Computed values

At the HSE06-D3(BJ)//r2SCAN+rVV10 level, the reaction O-H* + HfI4 → O-HfI3* + HI at a full inhibitor layer of bis(dimethylamino)dimethylsilane (bound by SiMe2(NMe2)2 + H* → SiC4H12N* + C2H7N; 2.1 per nm²), less one molecule per cell, on amorphous SiO$_2$ with 4.1 OH/nm² (slab cell with a surface area of 1.45 nm²) (remark: not checked against measurements; one patch of a glass that a learned potential made; the reference layer relaxed to a lower form; the slab has a lower form) shows a reaction energy with the products still adsorbed, referenced to the separated reactants of -0.68 eV.
According to LAK on r2SCAN geometries, a Ga atom (bonded to 4 O; 3.82 Å from the defect) at an O vacancy (charge +2; the missing O was bonded to 1 In, 1 Ga and 1 Zn; nearest metals Zn at 2.3 Å, Zn at 2.8 Å, Ga at 3.0 Å, Ga at 3.0 Å and In at 3.2 Å) in InGaZnO$_4$ (amorphous, quench rate = 3 K/ps) (remark: such values missed their lab check; a learned potential made the glass) has a ⁷¹Ga NMR quadrupolar coupling parameter C_Q of -16.1 MHz.
According to harmonic transition-state theory on rev-vdW-DF2, the surface reaction CH$_2$NH_ads → CHNH_ads + H_ads on single-crystal Co(0001) (remark: this method missed its lab check on barriers) has a log10(k$_1$/s⁻¹), forward step, T = 200 °C of 11.6, a log10(k$_1$/s⁻¹), forward step, T = 300 °C of 11.9, a log10(k$_1$/s⁻¹), forward step, T = 400 °C of 12.1, a log10 k$_b$ (s⁻¹ per site, unit coverages) at 300 °C of 8.1 and a log₁₀ of the surface reaction probability per collision from the gas phase at 300 °C of 0.0.
At the PBE0-D3(BJ)/SMD//B3LYP-D4 with no outer waters level, the aqueous conversion of [Co(H2O)6]³⁺ (octahedral, singlet) to [Co(H2O)6]³⁺ (octahedral, quintet) (remark: not checked against measurements) shows a standard free energy change ΔG° at 25 °C of 7.3 kJ/mol.
At the ωB97X-D3(BJ) level, the gas-phase ligand-exchange TS for WF$_6$ + BCl$_3$ → WClF$_5$ + BCl$_2$F (singlet channel, step 1 out of 2) shows a magnitude of the imaginary vibrational frequency of 229 cm⁻¹ and a net Hirshfeld charge on the first reactant moiety of 0.03 e.
At the ωB97M-V/C-PCM//B3LYP-D4 level, the reaction in water with HCl and Hf(OH)$_3$(NHHf(OH)$_3$) as reactants and Hf(OH)$_3$(NH$_2$) and HfCl(OH)$_3$ as products (pure water as a continuum only, non-dissociated solutes at 1 mol/L) (remark: checked against only a few measurements) shows a Gibbs free energy change for the reaction at 25 °C of -80.9 kJ/mol.
At the LC-ωPBE-D3(BJ)/SMD//B3LYP-D4 level, the conversion of In(OH)$_2$(OGa(OH)$_2$(H$_2$O))(H$_2$O) into GaCl(OH)$_2$(H$_2$O) and In(OH)$_3$(H$_2$O) by reaction with HCl in water (pure water as a continuum only, non-dissociated solutes at 1 mol/L) (remark: checked against only a few measurements) shows a Gibbs free energy change for the reaction at 25 °C of -29.2 kJ/mol.
At the LAK on r2SCAN geometries level, a Ga atom (bonded to 4 O; 2.48 Å from the defect) at interstitial H (charge -1; as a hydroxyl; nearest metals Ga at 2.5 Å, Ga at 2.5 Å, Ga at 2.8 Å, Ga at 3.0 Å and Ga at 3.0 Å) in amorphous Ga$_2$O$_3$ (remark: such values missed their lab check; a learned potential made the glass; metals trap two of the electrons, and in HSE06 such forms are almost never as stable as charge +1; includes a lasting rearrangement of the glass) shows a ⁷¹Ga NMR quadrupolar coupling parameter C_Q of -11.7 MHz.